{"compound": "In2Al5As4Sb3", "space_group": "R3m, No. 160", "method": "PET-MAD-S 1.6 (machine-learned potential)", "elastic stiffness constant C44 [GPa]": 26.30, "Poisson's ratio (Voigt–Reuss–Hill average)": 0.277, "Vickers hardness (empirical model) [GPa]": 4.487, "longitudinal wave speed cL in a polycrystal [km s⁻¹]": 4.622, "speed of sound (shear waves, polycrystal) [km s⁻¹]": 2.568, "θD from elastic constants [K]": 283.5}